Simulation summary

MACE-MPA-0 (machine-learned potential) predicts that Ni3PdSc4 (space group No. 166) (-3% biaxial strain in (0001), no Poisson relaxation) has an E_strain of 23.92 meV/atom and an average in-plane stress (σxx + σyy)/2 (tensile > 0) of -8.257 GPa.
PET-OMat-S (machine-learned potential) predicts that FeSi2Ti2 (space group No. 127) ((100) biaxial strain, ε = +0.5%) has an E_strain of 0.548 meV/atom and an average in-plane stress (σxx + σyy)/2 (tensile > 0) of 1.201 GPa.
GGA-PBEsol gives Al2As3In (space group No. 36) (ε_[001] = -1.5%, uniaxial) an E_strain of 2.156 meV/atom and a uniaxial stress (+ tensile, − compressive) of -1.823 GPa.
SevenNet-0 (machine-learned potential) predicts that CuZnAs (space group P63mc) (-4.5% biaxial strain in the (11-20) plane, other dimensions held) has an E_strain of 37.28 meV/atom and an average in-plane stress (σxx + σyy)/2 (tensile > 0) of -7.985 GPa.
GFN1-xTB (tight binding) predicts that CGeSi (space group No. 119) ((001) biaxial strain, ε = +1.5%) has an E_strain of 4.485 meV/atom and an average in-plane stress (σxx + σyy)/2 (tensile > 0) of 3.269 GPa.
LDA predicts that CuNbO3 (space group No. 14) ((001) biaxial strain, ε = +2%) has an E_strain of 7.702 meV/atom and an average in-plane stress (σxx + σyy)/2 (tensile > 0) of 5.990 GPa.
PET-OMat-S (machine-learned potential) gives AlAuSc (space group No. 190) ((10-10) biaxial strain, ε = -1.6%) an E_strain of 4.819 meV/atom and an average in-plane stress (σxx + σyy)/2 (tensile > 0) of -2.745 GPa.
r²SCAN predicts that HfOSe (space group No. 129) ((110) biaxial strain, ε = -1.5%) has an E_strain of 6.177 meV/atom and an average in-plane stress (σxx + σyy)/2 (tensile > 0) of -4.536 GPa.
GGA-PBEsol gives ordered Hf0.5Zr0.5O2 (space group No. 88) ((001) biaxial strain, ε = -1%) an E_strain of 4.401 meV/atom and an average in-plane stress (σxx + σyy)/2 (tensile > 0) of -6.113 GPa.
PET-MAD-S 1.6 (machine-learned potential) predicts that ordered Cu2ZnSi0.5Ge0.5Se3Te (space group No. 6) (+1.8% [010]/[100] shear strain) has an E_strain of 0.717 meV/atom and a shear stress σs of 0.567 GPa.
SevenNet-0 (machine-learned potential) predicts that ZrRuCo4 (space group F-43m) (+2% biaxial strain in the (001) plane) has an E_strain of 6.208 meV/atom and an average in-plane stress (σxx + σyy)/2 (tensile > 0) of 3.796 GPa.
MACE-MPA-0 (machine-learned potential) gives NbMnRuGa (space group F-43m) (-3% biaxial strain in the (001) plane) an E_strain of 24.04 meV/atom and an average in-plane stress (σxx + σyy)/2 (tensile > 0) of -8.126 GPa.
r²SCAN predicts that NiPt7 (space group No. 225) (under uniaxial strain of -3% in the [111] direction, other dimensions fixed) (remark: doubtful) has an E_strain of 17.91 meV/atom and a uniaxial stress (+ tensile, − compressive) of -13.16 GPa.
MACE-MPA-0+D3(BJ) (machine-learned potential) gives strontium tungstate (space group No. 13) (under uniaxial strain of +3% in the [001] direction, other dimensions fixed) an E_strain of 7.030 meV/atom and a uniaxial stress (+ tensile, − compressive) of 5.126 GPa.
PET-OMat-S (machine-learned potential) predicts that rubidium calcium hydride (space group No. 221) ((001) biaxial strain, ε = +1.6%) has an E_strain of 1.649 meV/atom and an average in-plane stress (σxx + σyy)/2 (tensile > 0) of 0.849 GPa.
GGA-PBEsol gives Ag3CoSc4 (space group No. 123) (under uniaxial strain of +3.6% in the [001] direction, other dimensions fixed) an E_strain of 8.212 meV/atom and a uniaxial stress (+ tensile, − compressive) of 4.086 GPa.
PET-MAD-S 1.6 (machine-learned potential) gives KTlCl4 (space group I41/a) (+3% biaxial strain in the (100) plane) an E_strain of 2.572 meV/atom and an average in-plane stress (σxx + σyy)/2 (tensile > 0) of 0.446 GPa.
PBEsol+D3 gives CsF6KTe (space group No. 149) (+1.2% [0001]/[11-20] shear strain) an E_strain of 0.097 meV/atom and a shear stress σs of 0.106 GPa.
rev-vdW-DF2 predicts that TaW3Se8 (space group Pmm2) (-1.6% biaxial strain in the (010) plane) has an E_strain of 7.502 meV/atom and an average in-plane stress (σxx + σyy)/2 (tensile > 0) of -3.664 GPa.
SevenNet-0 (machine-learned potential) predicts that Ca4SSb2 (space group No. 122) ((001) biaxial strain, ε = +0.5%) has an E_strain of 0.348 meV/atom and an average in-plane stress (σxx + σyy)/2 (tensile > 0) of 0.382 GPa.
PBEsol+D3(BJ) predicts that ordered KLi2Sb0.5As0.5 (space group No. 25) ((001) biaxial strain, ε = +0.75%) has an E_strain of 0.417 meV/atom and an average in-plane stress (σxx + σyy)/2 (tensile > 0) of 0.427 GPa.
GGA-PBEsol predicts that ordered HgS0.25Se0.5Te0.25 (space group No. 160) ((10-10) biaxial strain, ε = +0.75%) has an E_strain of 0.537 meV/atom and an average in-plane stress (σxx + σyy)/2 (tensile > 0) of 0.444 GPa.
PET-OMAD-S (machine-learned potential) predicts that CoGeHf (space group No. 62) (ε_[010] = +1%, uniaxial) has an E_strain of 0.558 meV/atom and a uniaxial stress (+ tensile, − compressive) of 1.252 GPa.
HSE06 gives HfRhP (space group Pnma) (-1.5% biaxial strain in the (001) plane) an E_strain of 8.808 meV/atom and an average in-plane stress (σxx + σyy)/2 (tensile > 0) of -6.448 GPa.